First-principles data

1. trigonal TaSn2S4Se2 (P-3m1), aluminum replacing tin (AlSn), 1 in 8: DFT-LDA (remark: doubtful: it includes the strain energy of another functional's geometry) substitution energy E_sub -1.38 eV
2. monoclinic TiPt3SSe7 (Cm), neutral platinum vacancy defect (VPt) (site 2 of 3), 24-atom cell, from the pure elements: optB88-vdW (remark: doubtful: it includes the strain energy of another functional's geometry) E_form 2.62 eV